{"compound": "WSi2", "system": "(4 3 -3) surface, C11b structure, unreconstructed, vicinal to (110)", "method": "r2SCAN+rVV10 on rescaled PBEsol geometries", "remark": "not checked against measurements", "vacuum work function [eV]": 4.31}
{"compound": "Ta(110)", "method": "r2SCAN+rVV10", "vacuum work function [eV]": 4.99}
{"compound": "orthorhombic RhSi(201) slab", "space_group": "#62", "system": "outer planes as cut: Si/Si/Rh/RhSi at depths of 0.0/0.4/0.7/1.0 Å, axes: 5.6 × 3.1 × 6.4 Å", "method": "rev-vdW-DF2", "remark": "not checked against measurements", "vacuum work function [eV]": 5.05}
{"compound": "orthorhombic TiSi(100) slab", "space_group": "#62", "system": "outer planes as cut: Ti/Ti/Si/Si at depths of 0.0/1.0/1.8/2.4 Å, axes: 6.5 × 3.6 × 5.0 Å", "method": "RPBE//rev-vdW-DF2", "remark": "not checked against measurements", "vacuum work function [eV]": 3.55}